Computed values

Compound	System	Functional	Remark	Decadic logarithm of the uptake rate ratio r(W(110))/r(HfO2) at 250 °C	Decadic logarithm of the uptake rate ratio r(W(110))/r(HfO2) at 400 °C	Decadic logarithm of the uptake rate ratio r(W(110))/r(HfO2) at 550 °C
bare W(110) versus amorphous HfO2 with 6.7 OH per nm²	initial uptake of MoO2Cl2 after the inhibitor butanal (100 Pa; a layer with a one-molecule gap in each cell wherever it stays), precursor at 10 Pa	transition-state theory on optB88-vdW//r2SCAN+rVV10 (no better than guessing on published processes)	r2SCAN+rVV10 missed its lab check on sticking probabilities; first steps on ideal surfaces, not a film's selectivity; one patch of a glass that a learned potential made; this approach missed its lab check on selectivity; uptake on HfO2 is rough; uptake on W(110) may be too high	0.0	0.0	0.1